Simulation summary

r2SCAN ΔSCF on r2SCAN+rVV10 geometries gives a surface Ga atom (bonded to O and 3 As; 1.4 Å below the surface's top heavy atom; one of 6 alike) of OH/H-terminated GaAs(110) (one OH on each top-layer Ga, one H on each top-layer As) (remark: its lab check passed, but had no case like this; the surface is metastable, as it has a lower form) a binding energy offset of the gallium 2p3/2 photoemission peak from the substrate's own peak of 0.04 eV, an initial-state contribution to the substrate-referenced gallium 2p3/2 binding-energy shift of -0.42 eV and a final-state term of ΔE_B(Ga 2p3/2) relative to the substrate peak of 0.46 eV.